First-principles data

formula, space group, functional, mean Bader basin volume V_Bader of Sc [Å³], mean Bader basin volume V_Bader of Cr [Å³], mean Bader basin volume V_Bader of C [Å³]
Sc12Cr5C15, P-62m, r²SCAN, 10.4, 14.3, 14.4